{"formula": "Li/Cd2SeTe(001)", "xc": "r2SCAN", "interfacial energy σ [J/m^2]": -3.95}
{"formula": "RhSi3P3", "sg": "P21", "xc": "r2SCAN+SOC", "undoped electrical conductivity over relaxation time along the best-conducting direction at 600 K [×10¹⁸ per Ω m s]": 3.2e-05, "undoped conductivity-to-relaxation-time ratio in the second most conductive principal direction at 600 K [×10¹⁸ per Ω m s]": 1.2e-05, "relaxation-time-normalized conductivity at 600 K (undoped, third-highest principal value) [×10¹⁸ per Ω m s]": 5.7e-06}
{"formula": "amorphous Si36Mg25La24Al15 oxynitride with 8% N", "xc": "r2SCAN+U with HSE06's shift", "remark": "a learned potential made the glass", "calculated band gap energy by the Tauc method [eV]": 5.348, "index of refraction (n) for 633 nm light": 1.776}
{"formula": "MnRh4AuGa2", "sg": "P4/mmm, no. 123", "xc": "r2SCAN+SOC", "MAE density [MJ/m³]": 1.40, "magnetocrystalline anisotropy (MCA) [meV per magnetic atom]": 1.0, "anisotropy field [T]": 6.2, "magnetic hardness parameter κ": 2.34, "theoretical (BH)_max [kJ/m³]": 64}
{"formula": "RuPt", "sg": "R-3m, no. 166", "xc": "r2SCAN", "electric field gradient (EFG) V_zz at platinum nuclei [×10²¹ V/m²]": 4.51, "(V_xx − V_yy)/V_zz at the Pt site": 0.00}
{"formula": "Tl2AgVCl6", "sg": "C2/m, no. 12", "xc": "r2SCAN+SOC", "MAE density [MJ/m³]": 0.044, "magnetocrystalline anisotropy (MCA) [meV per magnetic atom]": 0.072}
{"formula": "AgCuAl2Te4", "sg": "I-4", "xc": "GW (G0W0@r2SCAN)", "calculated smallest direct gap [eV]": 2.33, "calculated band gap with SOC [eV]": 2.18, "calculated smallest same-k valence-to-conduction gap with SOC [eV]": 2.18}
{"formula": "Co2AuZn3", "sg": "Cmmm, no. 65", "case": "197Au Mössbauer spectrum", "xc": "r2SCAN", "Mössbauer quadrupole splitting of gold [mm/s]": 2.06, "electric field gradient (EFG) V_zz at gold nuclei [×10²¹ V/m²]": 19.3, "(V_xx − V_yy)/V_zz at the Au site": 0.20}
{"formula": "IrBi2", "sg": "P21/c, no. 14", "xc": "r2SCAN+rVV10", "electric field gradient (EFG) V_zz at iridium nuclei [×10²¹ V/m²]": 11.3, "(V_xx − V_yy)/V_zz at the Ir site": 0.49, "absolute value of the nuclear quadrupole coupling constant of iridium [MHz]": 223, "max. NQR freq. (Ir) [MHz]": 116}
{"formula": "ZrNb(PO4)3", "sg": "R3c, no. 161", "case": "for T = 300 K", "xc": "r2SCAN", "intragrain lattice thermal conductivity along a for a grain size of 100 nm [W/m·K]": 1.6, "intragrain lattice thermal conductivity along b for a grain size of 100 nm [W/m·K]": 1.6, "lattice thermal conductivity along the c axis within a single 100 nm grain [W/m·K]": 1.4}
{"formula": "GaSb0.6875P0.3125/InSb0.125P0.875 heterostructure, coherently strained to (001)-oriented InP", "xc": "HSE06+SOC", "CBO (InSb0.125P0.875 relative to GaSb0.6875P0.3125) [eV]": -0.516, "calculated bandgap of GaSb0.6875P0.3125 [eV]": 0.926}
{"formula": "RbAuS3", "sg": "C2/c, no. 15", "xc": "r2SCAN+rVV10", "electric field gradient (EFG) V_zz at gold nuclei [×10²¹ V/m²]": -55.8, "(V_xx − V_yy)/V_zz at the Au site": 0.09}
{"formula": "LaVO4", "sg": "P21/c, no. 14", "case": "O vacancy, Wyckoff 4e, x = 0.39, y = 0.22, z = 0.12", "xc": "r2SCAN with HSE06 band edges", "remark": "further charges may be stable", "(+/0) charge transition level above the VBM [eV]": 3.94, "(+/0) charge transition level below the CBM [eV]": 1.21}
{"formula": "Pb2TmSbO6", "sg": "C2/c, no. 15", "xc": "HSE06", "remark": "4f levels left out", "calculated band gap with SOC [eV]": 3.64, "calculated smallest same-k valence-to-conduction gap with SOC [eV]": 3.64}
{"formula": "Ag2GeTeS2", "sg": "Imm2, no. 44", "case": "substitutional Sb on the Ge site", "xc": "DD-RSH-CAM", "(+/0) charge transition level above the VBM [eV]": 0.88, "(+/0) charge transition level below the CBM [eV]": 0.39, "(0/−) charge transition level above the VBM [eV]": 1.06, "(0/−) charge transition level below the CBM [eV]": 0.21}
{"formula": "LaNi3Pt2", "sg": "Cmmm, no. 65", "xc": "r2SCAN", "electric field gradient (EFG) V_zz at platinum nuclei [×10²¹ V/m²]": -28.5, "(V_xx − V_yy)/V_zz at the Pt site": 0.67}
{"formula": "Pb2Bi2Se5", "sg": "P-3m1, no. 164", "case": "free holes", "xc": "r2SCAN+SOC", "remark": "The undoped crystal's own electrons and holes change the coefficient by 10 μV/K or more up to 10¹⁸ per cm³ at 300 K, up to 10¹⁹ at 600 K and up to 10²⁰ at 900 K, and the second set's often at heavier doping and lower temperature too. Those values hang on the gap, and on giving electrons and holes the same relaxation time. r2SCAN usually makes a gap too narrow. HSE06 gives these bands a gap of 0.30 eV", "maximum PF/τ at 600 K [×10¹⁰ W/(m K² s)]": 61, "maximum PF/τ at 900 K [×10¹⁰ W/(m K² s)]": 80}
{"formula": "MgNb4O10", "sg": "P1, no. 1", "xc": "r2SCAN", "Mg rms displacement from equilibrium along a, ⟨u_a²⟩^(1/2), at 298 K [Å]": 0.073, "rms displacement u_rms of Mg along [010] at T = 298 K [Å]": 0.074, "Mg c-axis RMS displacement at 298 K [Å]": 0.078, "Nb rms displacement from equilibrium along a, ⟨u_a²⟩^(1/2), at 298 K [Å]": 0.058, "rms displacement u_rms of Nb along [010] at T = 298 K [Å]": 0.057, "Nb c-axis RMS displacement at 298 K [Å]": 0.060}
{"formula": "V6PtGa5", "sg": "Immm, no. 71", "xc": "r2SCAN", "electric field gradient (EFG) V_zz at platinum nuclei [×10²¹ V/m²]": -24.9, "(V_xx − V_yy)/V_zz at the Pt site": 0.26}
{"formula": "RbHgTaBr6", "sg": "P-31c, no. 163", "xc": "r2SCAN+rVV10", "electric field gradient (EFG) V_zz at mercury nuclei [×10²¹ V/m²]": 2.66, "(V_xx − V_yy)/V_zz at the Hg site": 0.00}
{"formula": "Hf2Co7", "sg": "Fmmm, no. 69", "xc": "r2SCAN+SOC", "μ_orb of Hf (spins ∥ a) [Bohr magnetons]": -0.030}
{"formula": "In3PO4", "sg": "P63, no. 173", "case": "native In interstitial, under the most favorable growth conditions for the defect", "xc": "r2SCAN with HSE06 band edges", "defect formation energy ΔH_D,q (q = +1, E_F = E_V) [eV]": 0.21}
{"formula": "BaMg9Au2", "sg": "I41/amd, no. 141", "xc": "r2SCAN", "electric field gradient (EFG) V_zz at gold nuclei [×10²¹ V/m²]": 8.72, "(V_xx − V_yy)/V_zz at the Au site": 0.84}
{"formula": "Bi4GeTe6S", "sg": "P-3m1, no. 164", "xc": "HSE06+SOC", "conductivity-to-relaxation-time ratio (undoped, c direction, 300 K) [×10¹⁸ per Ω m s]": 0.017, "conductivity-to-relaxation-time ratio (undoped, c direction, 600 K) [×10¹⁸ per Ω m s]": 0.12, "conductivity-to-relaxation-time ratio (undoped, c direction, 900 K) [×10¹⁸ per Ω m s]": 0.37}